{"compound": "CdSiN2", "space_group": "Pna2_1", "system": "holes", "method": "r²SCAN+SOC", "Seebeck coefficient at 900 K (doping 1e+18 per cm³) [μV/K]": 758, "Seebeck coefficient at 900 K (doping 1e+19 per cm³) [μV/K]": 559, "Seebeck coefficient at 900 K (doping 1e+20 per cm³) [μV/K]": 362, "Seebeck coefficient at 900 K (doping 1e+21 per cm³) [μV/K]": 175}